| crystal | case | functional | remark | electron work function (EWF) with adsorbate [eV] |
|---|---|---|---|---|
| clean Ru(0001) | reacted InCl3 (split into ClIn (on Ru) and 2 × Cl (on Ru)), surface coverage 0.99 nm⁻² | r2SCAN on r2SCAN+rVV10 geometries | other products may be lower | 5.47 |
| Si-terminated bare CoSi2(111) surface (outermost trilayer Si-Co-Si) | intact adsorbed MeNH2, surface coverage 0.91 nm⁻² | r2SCAN on r2SCAN+rVV10 geometries | - | 4.11 |
| Mo(110), with half a layer of O in threefold hollows (2×1) | intact adsorbed W(CO)6, coverage 0.89 per nm² | r2SCAN on r2SCAN+rVV10 geometries | at best metastable, as a reacted form is lower | 5.19 |
| clean Ir(111) | reacted Cl2 (split into 2 × Cl (on Ir)), surface coverage 0.98 nm⁻² | r2SCAN on r2SCAN+rVV10 geometries | other products may be lower | 5.23 |
| clean TiN(100) slab | intact adsorbed NH3, surface coverage 0.86 nm⁻² | r2SCAN on r2SCAN+rVV10 geometries | - | 2.16 |
| clean NiAl(110) slab | reacted HBr (split into Br (on Al and Ni) and H (on Ni)), surface coverage 1.08 nm⁻² | r2SCAN on r2SCAN+rVV10 geometries | other products may be lower | 4.66 |
| bare Rh(111) | intact adsorbed CF, coverage 1.01 per nm² | r2SCAN on r2SCAN+rVV10 geometries | - | 5.28 |
| clean Cu(111) | adsorbed atomic Cl, surface coverage 1.14 nm⁻² | r2SCAN on r2SCAN+rVV10 geometries | - | 4.95 |
| clean Ta(110) | adsorbed product of the step Ru(dmbd)(CO)3 → Ru(dmbd)(CO)2* + CO* (dmbd = 2,3-dimethylbutadiene), surface coverage 0.81 nm⁻² | r2SCAN on r2SCAN+rVV10 geometries | the product may have lower forms | 3.95 |
| bare RuAl(110) | intact adsorbed Al(NMe2)3, coverage 1.00 per nm² | r2SCAN on r2SCAN+rVV10 geometries | - | 3.51 |
| bare NiSi(010), in the setting Pnma, whose b is the shortest axis | intact adsorbed SiH4, coverage 0.89 per nm² | r2SCAN on r2SCAN+rVV10 geometries | the thin slab distorts; the surface is metastable, as it has a lower form; at best metastable, as a reacted form is lower | 4.63 |